First-principles data

With HSE06 on r2SCAN geometries, we obtain for a Zn atom (bonded to 3 O; to 4 O without the defect; 3.92 Å from the defect) at an O vacancy holding one H (charge -1; as H on metal; the missing O was bonded to 3 Zn; nearest metals Zn at 1.7 Å, Zn at 1.7 Å, Zn at 2.8 Å, Zn at 3.1 Å and In at 3.1 Å) in indium zinc oxide (amorphous, 1 In per 2 Zn) (remark: such values missed their lab check; a learned potential made the glass; it may ionize in a larger cell; metals trap two of the electrons, and in HSE06 such forms are almost never as stable as charge +1; includes a lasting rearrangement of the glass) a ⁶⁷Zn NQCC (C_Q) of 51.4 MHz.

Calculations on a Zn atom (bonded to 4 O at 1.94 to 2.05 Å) (the lower in coupling of 2 such) in indium zinc oxide (amorphous, 1 In per 5 Zn) (defect-free, melt-quenched sample 3) with r2SCAN (remark: such values missed their lab check; a learned potential made the glass) yield a ⁶⁷Zn NQCC (C_Q) of -15.9 MHz and an asymmetry η_Q of the quadrupole coupling tensor of 0.26.

With HSE06 on r2SCAN geometries, we obtain for a Zn atom (bonded to 3 O and 1 H; to 4 O without the defect; 1.84 Å from the defect) at an O vacancy holding one H (charge -1; as H on metal; the missing O was bonded to 2 Ga and 2 Zn; nearest metals Ga at 1.7 Å, Zn at 2.1 Å, Ga at 2.3 Å, Zn at 2.4 Å and Zn at 2.8 Å) in gallium zinc oxide (amorphous, 1 Ga per 1 Zn) (remark: such values missed their lab check; a learned potential made the glass; it may ionize in a larger cell; metals trap two of the electrons) a ⁶⁷Zn NQCC (C_Q) of 27.5 MHz.

With LAK on r2SCAN geometries, we obtain for a Zn atom (bonded to 4 O; 2.95 Å from the defect) at interstitial H (charge -1; as H on metal; nearest metals Zn at 1.7 Å, Zn at 1.8 Å, Zn at 2.9 Å, Zn at 3.0 Å and Ga at 3.1 Å) in gallium zinc oxide (amorphous, 1 Ga per 5 Zn) (remark: such values missed their lab check; a learned potential made the glass; usually not the lowest form at this charge) a ⁶⁷Zn NQCC (C_Q) of -21.7 MHz.

Calculations on a Zn atom (bonded to 4 O at 1.90 to 2.03 Å) (the 4th highest in coupling of 4 such) in amorphous In-Zn oxide (In:Zn = 1:3) (defect-free, quenched sample 5) with HSE06 on r2SCAN geometries (remark: such values missed their lab check; a learned potential made the glass) yield a ⁶⁷Zn NQCC (C_Q) of -24.2 MHz.

Calculations on a Zn atom (bonded to 3 O at 1.89 to 1.96 Å) in gallium zinc oxide (amorphous, 1 Ga per 2 Zn) (defect-free, melt-quenched sample 6) with HSE06 on r2SCAN geometries (remark: such values missed their lab check; a learned potential made the glass) yield a ⁶⁷Zn NQCC (C_Q) of 48.7 MHz.

With HSE06 on r2SCAN geometries, we obtain for a Zn atom (bonded to 3 O; 3.77 Å from the defect) at an O vacancy holding one H (charge -1; as H on metal; the missing O was bonded to 1 In and 2 Zn; nearest metals Zn at 1.7 Å, In at 1.9 Å, Zn at 2.0 Å, Zn at 3.1 Å and Zn at 3.4 Å) in amorphous In-Zn oxide (In:Zn = 1:1) (remark: such values missed their lab check; a learned potential made the glass; it may ionize in a larger cell; metals trap two of the electrons, and in HSE06 such forms are almost never as stable as charge +1) a ⁶⁷Zn NQCC (C_Q) of 51.0 MHz.